Ga2CuAsTe2 [#119], (100)-oriented surface, 6.2 Å thin film by MS0 (remark: doubtful) -> vacuum work function 4.62 eV
Sn4Cu2Ni [#12], (010)-oriented surface, 10.3 Å thin film by LDA -> vacuum work function 4.63 eV